Calculated properties

| Compound | Symmetry | System | Method | Remark | Result |
|---|---|---|---|---|---|
| rhombohedral ordered Sn$_{0.375}$Si$_{0.625}$ | R3m | substitutional antimony impurity at the silicon site (site 4 of 5), biaxial ε$_∥$ = +1.6% on (0001), doping level 1/20 | DFT-LDA | - | density of states within about 0.4 eV of the Fermi level 0.111 states/eV per atom |
| Pd | Fm-3m | Ag substituting for Pd, 1 in 27 | WC | doubtful | density of states within about 0.4 eV of the Fermi level 1.569 states/eV per atom |
| monoclinic ZrSi$_2$ (zirconium disilicide) | C2/c | substitutional niobium impurity at the zirconium site, 1 in every 10 substituted | r2SCAN meta-GGA | - | density of states within about 0.4 eV of the Fermi level 0.270 states/eV per atom |
| cubic Pb$_4$C$_3$Ge | P$\bar{4}$3m | - | r2SCAN meta-GGA | - | density of states within about 0.4 eV of the Fermi level 0.190 states/eV per atom |
| monoclinic Ta$_2$NbN$_3$ | Cm | - | SCAN | - | density of states within about 0.4 eV of the Fermi level 0.062 states/eV per atom |
| tetragonal MnFe$_3$Ni$_{12}$ | P4/mmm | - | GGA-PBEsol | - | density of states within about 0.4 eV of the Fermi level 0.841 states/eV per atom; spin polarisation near the Fermi level -38.38 %; largest spin moment on one atom 3.128 μB |
| orthorhombic LaSb$_2$ (lanthanum diantimonide) | Cmce | - | r2SCAN meta-GGA | doubtful | density of states within about 0.4 eV of the Fermi level 0.330 states/eV per atom |
| Ti3Mo3Al2C4 | P3m1 | - | GGA-PBE | - | density of states within about 0.4 eV of the Fermi level 0.428 states/eV per atom |
| cubic Sr$_2$SbVO$_6$ | Fm$\bar{3}$m | - | GGA-PBEsol | doubtful | density of states within about 0.4 eV of the Fermi level 0.368 states/eV per atom; spin polarisation near the Fermi level 98.11 % |
| NiSb2 | Pnnm | neutral Ni vacancy, 24-atom cell | AM05 | - | density of states within about 0.4 eV of the Fermi level 0.466 states/eV per atom |
| cubic niobium-tin | - | neutral tin vacancy, 32-atom host supercell | r2SCAN meta-GGA | doubtful: the average over energy may be far from the value at the Fermi level itself, and can even change the other way | density of states within about 0.4 eV of the Fermi level 1.104 states/eV per atom |
| tetragonal MoGeSi | I4mm | substitutional arsenic impurity at the germanium site, 1 in every 9 substituted | r2SCAN meta-GGA | - | density of states within about 0.4 eV of the Fermi level 0.178 states/eV per atom |